Simulation summary

Within r²SCAN, an unsupported nanowire of diameter 0.96 nm with its axis along [001], made of Al<sub>2</sub>Cu (I4/mcm, #140) (modeled as a periodic Al<sub>16</sub>Cu<sub>8</sub> cell of 24 atoms) (remark: this method missed its lab check on elements' work functions; partly reconstructed from the ideal cut) is found to have a work function of 4.38 eV.
an adlayer of atomic Si on Ir(211) (1.09 nm² cell) was studied in rev-vdW-DF2, where its WF at 12.8 per nm² equals 4.77 eV and its adsorbate Bader charge, averaged over the adlayer, at 12.8 adsorbates/nm² equals 0.66 e.
initially bare Mo(100), after adsorbing 5.1 Cl per nm² (0.79 nm² cell) was studied in RPBE//r²SCAN+rVV10 (remark: a rebuilt layer, which a real surface needn't reach; r2SCAN+rVV10 missed its lab check on level shifts; r2SCAN+rVV10's magnetism here may be an artefact), where its work function equals 4.81 eV and its ΔΦ relative to the unmodified surface equals 0.90 eV.
pseudomorphic V on 1L-MoS<sub>2</sub> (3 monolayers) was studied in r²SCAN+rVV10, where its work function equals 3.41 eV, its shortest distance between the first layer and substrate S atoms equals 2.34 Å, its q<sub>Bader</sub> per atom (first layer) equals 0.65 e, its surface-layer spin moment per atom, magnitude, from Hirshfeld analysis equals 2.18 μB and its d-band center of the top layer relative to the Fermi level equals 0.90 eV.